According to r²SCAN on HSE06 geometries, a complex of aluminum incorporated on the hafnium sublattice and niobium incorporated on the hafnium sublattice (Al_Hf–Nb_Hf) in monoclinic HfO2 (No. 14) (charge +1, spin 1/2, about C1 symmetry, nucleus: Nb with 7 O at 1.94 to 2.27 Å, part of the defect, 4.04 Å from the atom with the most spin) (remark: not checked against measurements; a lower, rearranged state exists) has a ⁹³Nb quadrupolar coupling constant (CQ) of -82.4 MHz.